DFT results

YMgTl (P-62m), geometry optimized at the r²SCAN level by PBEsol => average Fermi velocity 4.15 ×10⁵ m/s
the gas-phase dissociative electron attachment e⁻ + LaO(OH) → La(OH) + O⁻ by r2SCAN-D4//ωB97X-D3(BJ) (remark: not checked against measurements) => thermochemical onset at 0 K 5.79 eV
Gd,Ti-codoped t-HfO2 (P42/nmc) with 6.25% Gd and 3.12% Ti on the cation sublattice and 1.56% of O sites vacant for charge compensation, zero pressure, one Hf29Gd2TiO63 SQS by r2SCAN+rVV10 (remark: not checked against measurements) => one third of the trace of the optical dielectric tensor 4.75
CH2NH2* → CH2NH* + H* on Hf/N-terminated HfN(100) by rev-vdW-DF2 (remark: not checked against measurements; the program warned about an electronic state) => reaction energy E_rxn, non-interacting separate adsorbates -0.05 eV
GaAs(100)-(2×2), ending in As-S pairs, surface Ga atom (bonded to 3 As and S; 1.5 Å below the surface's top heavy atom; one of 8 alike) by r2SCAN on r2SCAN+rVV10 geometries => Ga Bader charge (ground state) 0.77 e, final-state Bader charge of Ga, including the core-hole charge 0.70 e
a-In–Ga–Zn–O with cation ratio In:Ga:Zn = 1:4:1, In atom (bonded to 6 O at 2.14 to 2.27 Å), defect-free, melt-quenched sample 1 by r2SCAN with semicore states (remark: such values missed their lab check, which had only other elements; a learned potential made the glass) => indium-115 quadrupolar coupling C_Q 102 MHz
amorphous InGaZnO4 of low density (5.53 g/cm³), O atom (neighbours Ga at 1.90 Å (which has 4 O), Zn at 2.03 Å (4 O), Zn at 2.05 Å (4 O), Zn at 2.08 Å (4 O)), defect-free, quenched sample 3, 1 eV broadening, energy scale calibrated to ZnO's measured peak by LAK with a full core hole on r2SCAN geometries (remark: not checked against measurements; a learned potential made the glass) => O K-edge XANES peak height (absolute cross section, peak 1 of 2) 1.14 Mb, absolute height of the 2nd of 2 peaks in the oxygen K-edge absorption spectrum 0.77 Mb
gas-phase dissociative ionization e⁻ + GaMe3(NMe3) → GaMe3⁺ + NMe3 + 2 e⁻ by B2GP-PLYP-D3(BJ)//ωB97X-D3(BJ) (remark: not checked against measurements) => thermochemical onset at 0 K 9.46 eV
wurtzite zinc oxide, Mn dopant on a Zn site (Mn_Zn), spin state with total moment 3 μB for defect charge +2 and 4 μB for defect charge +1 by r2SCAN (remark: one charge would lose its carrier to a band; from an extrapolated curve; such barriers missed their lab check, and real ones can be far lower) => classical thermal barrier for electron capture from the 1D configuration-coordinate model, starting charge state +2 0.05 eV, non-radiative electron-capture barrier by Marcus theory, starting from charge state +2 0.10 eV, Marcus barrier for hole capture in charge state +1 0.30 eV
monoclinic HfO2 (P21/c), Hg on Hf's site, net spin 1 μB at charge +1 and 0 μB at charge 0 by HISS (remark: the host also self-traps holes; such barriers missed their lab check, and real ones can be far lower) => classical hole capture barrier at charge 0 from the configuration coordinate diagram 0.13 eV, Marcus barrier for hole capture in charge state 0 0.01 eV
α-cristobalite SiO2(101) with 4.9 ≡Si-OH per nm² (one OH per surface Si bearing it), etch step (*O)2(*S)SiF + H2O(g) → (*O)(*S)SiF(OH) + *OH (H2O breaking the Si-O back bond; S in place of one of the site's O neighbours), A = 1.63 nm² per surface cell by r2SCAN+rVV10 => Bader charge of the reacting Si at the TS 3.24 e, Bader charge of the reacting H at the TS 0.65 e
CuAu-I ordered InGaAs2 (P-4m2), vacancy of As next to a vacancy of Ga, In and Ga in alternate (001) planes (the real alloy is mostly random), charge -2 by r2SCAN (remark: such values missed their lab check, which had only other elements; one k-point can split like atoms by about 0.3 eV) => initial-state chemical shift of the gallium 2p binding energy for one atom 5.2 Å from the centre of the defect, referenced to the perfect lattice -0.66 eV